Compound & Space group & System & Method & Remark & Result \\
\hline
monoclinic HfO$_{2}$(-111), bare & - & reaction SiH3(NSi2H6) → SiH3* + NSi2H6* (dissociative adsorption), 1.31 nm² cell & r2SCAN+rVV10 & so low a frequency is only rough & lower limit of the transition-state imaginary vibrational frequency 152 cm^-1 \\
alpha-quartz silicon(IV) oxide & P3$_{2}$21 & $\mathrm{Ga_{Si}}$–$\mathrm{S_{O}}$ center, in its lowest form at each charge & DD-r2SCAN & depends on the cell's size; not checked against measurements & relaxation volume for q = +1, E$_{F}$ at the VBM -8.3 Å^3; relaxation volume (charge state +1, electron reservoir at the CBM) 12.4 Å^3; dΔE_f/dε for (001) in-plane biaxial strain (positive in tension), q = +1, ε$_{F}$ = 0 at the VBM -21 meV/%; rate of change of the formation energy with uniaxial-stress tensile strain along [100], q = +1, Fermi energy at the valence band edge, lowest value over orientations -82 meV/%; upper limit over orientations of the formation energy vs. tensile strain slope, uniaxial stress along [100], charge +1, Fermi energy at the valence band edge 36 meV/% \\